Calculated properties

## alpha-quartz SiO2 [P3221], interstitial H, charge 0, spin 1/2, about C2 symmetry, nucleus: Si with 4 O at 1.61 Å, 3.62 Å from the atom with the most spin, mean of 2 alike
DD-PBE0 on HSE06 geometries results
remark: this charge is never the stable one
local spin population from Voronoi analysis: 0.002 electrons

## the aqueous cleavage of the Si-O bond of SiF3-OSO2OH (a cluster model of SiO2 in sulfuric acid) by HF2⁻, 3 further explicit waters, etchant at 1 mol/L, associative path
ωB97M-V/SMD//B3LYP-D4 results
remark: this method missed its lab check
in vacuo electronic energy contribution to the free energy of activation at 25 °C: 50.6 kJ/mol
contribution of implicit solvation to the free energy of activation at 25 °C: -36.4 kJ/mol
contribution of the zero-point energy change to the free energy of activation at 25 °C: -0.1 kJ/mol
ΔH‡_thermal (25 °C, excl. ZPE): -2.8 kJ/mol
-TΔS term in the Gibbs free energy barrier at 25 °C: 6.8 kJ/mol

## zinc-blende InAs [F-43m], interstitial Si, charge +2
r2SCAN + T-matrix results
remark: not checked against measurements; the defect's scattering is probably a little low; a weak resonance can come from the cell's size; the host's gap nearly or wholly closes in this functional
resonance frequency for phonon scattering: 2.8 THz

## zinc(II) oxide (ZnO), Sb_Zn defect, charge +2, spin 1/2, about C3v symmetry, nucleus: O with 1 Sb at 1.99 Å and 3 Zn at 2.09 Å, 1.99 Å from the atom with the most spin
HSE06 results
remark: this charge is never the stable one
¹⁷O principal hyperfine coupling constant (smallest in magnitude): -94.1 MHz
¹⁷O A-tensor eigenvalue of intermediate magnitude: -94.1 MHz
¹⁷O principal hyperfine coupling constant (largest in magnitude): -156 MHz
core spin-polarisation contribution to A_iso(¹⁷O): 14.4 MHz